Computed values

We ran harmonic transition-state theory on r²SCAN+rVV10//rev-vdW-DF2 on the reaction Al(CH3CH(CH2)CH3)2Cl* → Al(CH3CH(CH2)CH3)2* + Cl* on Al/Sc-terminated Al3Sc(111) (remark: the same calculation in rev-vdW-DF2 missed its lab check on barriers; no saddle, as the path falls straight to the products) and found that its log10 of the rate constant of the forward reaction in s⁻¹ at 200 °C is 10.5, its log10 of the rate constant of the forward reaction in s⁻¹ at 300 °C is 10.8, its log10 of the rate constant of the forward reaction in s⁻¹ at 400 °C is 11.1, its log10 of the reverse rate constant in s⁻¹ at 300 °C, per site at unit coverages is 9.5 and its log10 of the reactive sticking coefficient at 300 °C is 0.0.
When the O_C defect in 4H-carborundum (polytype: 4H, site: C (hexagonal), charge: +2 e) is calculated with r²SCAN + T-matrix (remark: not checked against measurements; the defect's scattering is probably a little low; a weak resonance can come from the cell's size), the frequency of resonant phonon scattering is 5.6 THz.
We ran optB88-vdW//rev-vdW-DF2 on Al(CH3CH(CH2)CH3)2 adsorbed on Al-terminated γ-TiAl(110) (remark: the same calculation in rev-vdW-DF2 missed its lab check; some starts fell apart, so it may be short-lived) and found that its E_form (ref. Al(s), CH4(g), H2(g)) is 3.78 eV.
We ran ωB97M-V/SMD//B3LYP-D4 on the rupture of the Si–N linkage of Si(NHSiH3)2(OH)-NHSiH3, a molecular model of silicon nitride, by HF together with H3PO4 in aqueous medium (reactants plus 3 explicit H2O, preformed etchant complex conc. 1 M, associative mechanism) (remark: this method missed its lab check; the change with temperature is unreliable; another path, with a much lower barrier, may be taken instead; ωB97M-V's Si-N barriers are far below those from measured etch rates) and found that its Gibbs free energy barrier at 80 °C (largest rise from the reactants or any preceding minimum, including off-path minima) is 79.9 kJ mol⁻¹, its log10 of the per-bond transition state theory rate in s⁻¹ at 80 °C with 1 M preformed etchant complex is 1.0, its Gibbs free energy barrier at 160 °C (largest rise from the reactants or any preceding minimum, including off-path minima) is 78.7 kJ mol⁻¹ and its log10 of the per-bond transition state theory rate in s⁻¹ at 160 °C with 1 M preformed etchant complex is 3.5.
When the aqueous oxidation of the Si-Si bond of Si(AsH2)(SiH3)(OH)-SiH3 (a cluster model of silicon with arsenic) by H2O2 (extra explicit H2O: 3, etchant: 1 mol/L, reaction type: multistep oxidation) is calculated with r²SCAN-D4/SMD//B3LYP-D4 (remark: this method missed its lab check), the reactant-complex free energy at 25 °C, referenced to the free reactants is 17.3 kJ mol⁻¹, the ΔGIM relative to the sum of the isolated reactants (adduct intermediate, T = 25 °C) is 65.2 kJ mol⁻¹, the ΔG(TS2) vs. separated reactants (Si–O formation, Si–Si and O–O scission, H transfer, 25 °C) is 64.7 kJ mol⁻¹ and the relative free energy of the product complex (PC) at 25 °C, with the sum of the isolated reactants set to zero is -495.4 kJ mol⁻¹.
When a free-standing TiO2(100) thin film (rutile, P42/mnm, 6 cation layers) ((2×2) surface cell of 54 Å², 3 HCl adsorbed per side) is calculated with r²SCAN+rVV10 (remark: not checked against measurements; sensitive to the arrangement of H), the relative change in interlayer spacing from the bulk value for cation layers 1 and 2 (layer 1 at the face with the higher vacuum level) is 0.6 %, the relative change in interlayer spacing from the bulk value for cation layers 2 and 3 (layer 1 at the face with the higher vacuum level) is 0.7 %, the relative change in interlayer spacing from the bulk value for cation layers 3 and 4 (layer 1 at the face with the higher vacuum level) is 0.2 %, the relative change in interlayer spacing from the bulk value for cation layers 4 and 5 (layer 1 at the face with the higher vacuum level) is 0.8 % and the relative change in interlayer spacing from the bulk value for cation layers 5 and 6 (layer 1 at the face with the higher vacuum level) is 0.5 %.
We ran r²SCAN+rVV10 on Zn on Sn's site in free-standing monolayer SnS (puckered) (remark: depends on the cell's size; the carrier is lower when delocalised; one charge is never the lowest in HSE06 (negative U); such values missed their lab check) and found that its (1+/0) thermodynamic transition level above the valence band edge is -0.29 eV, its (1+/0) thermodynamic transition level below the conduction band edge is 2.16 eV and its ε(+1/0) vs. vacuum is -5.24 eV.
We ran HSE06-D3(BJ)//r²SCAN+rVV10 with a CCSD(T) cluster correction on the etch step (*O)3SiF + CH3F(g) → (*O)2SiF2 + *OCH3 (CH3F breaking the Si-O back bond) on amorphous SiO2 with a surface OH density of 4.1 nm⁻² (Si site with initial bond lengths Si-F 1.58 Å and Si-O 1.60, 1.61, 1.63 Å, breaking the 1.63 Å bond, 1.45 nm² cell) (remark: r2SCAN+rVV10 missed its lab check on barriers; one patch of a glass that a learned potential made; one site of one small amorphous model; the reference surface relaxed to a lower form; the surface is metastable, as it has a lower form) and found that its forward barrier from the adsorbed state is 2.80 eV, its ΔETS vs. isolated reactants is 2.44 eV, its reverse activation energy is 3.90 eV and its effective barrier (largest energy rise from an earlier to a later state along the pathway) is 2.80 eV.
When TaF5 adsorbed on the hydrogen-terminated Si0.5Ge0.5(100) surface with a (2×1) dimer reconstruction and a single H on each dimer atom (0.82 intact molecules per nm²) is calculated with r²SCAN+rVV10 (remark: not checked against measurements; one random arrangement of the alloy; counts from the monomer, though the vapour can be largely dimers), the adsorption energy, defined as E(adsorbate/surface) − E(surface) − E(free adsorbate) is -0.63 eV.
We ran HSE06 ΔSCF on r²SCAN geometries on the (O_C–Ge_C) defect complex in cubic C (carbon) in Fd-3m (charge -2, atom: Ge with 1 O at 1.70 Å and 5 C at 1.82 to 2.21 Å, part of the defect) (remark: such values missed their lab check) and found that its Ge 2p binding energy minus that of germanium substituting for carbon in charge state 0 is -2.48 eV.
We ran rev-vdW-DF2 on r²SCAN+rVV10 geometries on one H2 molecule on free-standing monolayer h-BN with a single B vacancy (remark: r2SCAN+rVV10 missed its lab check on the few such cases measured; one such state, which may not be the lowest) and found that its energy relative to the free gas (dissociated and chemisorbed) is -5.22 eV.
When a C atom (bonded to 3 H and C; one of 2 alike) of gaseous 2,3-dimethyl-1,3-butadiene (dmbd) (isolated molecule) is calculated with r²SCAN ΔSCF on r²SCAN+rVV10 geometries, the carbon 1s ionisation energy referred to the vacuum level and calibrated against one measured line is 290.62 eV, the XPS chemical shift of C 1s vs. C bonded to 4 H in CH4(g) is -0.22 eV, the initial-state part of BE(C 1s) − BE(1s of C bonded to 4 H in CH4 gas) is 0.40 eV and the screening contribution to the C 1s binding energy shift with respect to C bound to 4 H atoms in gaseous CH4 is -0.62 eV.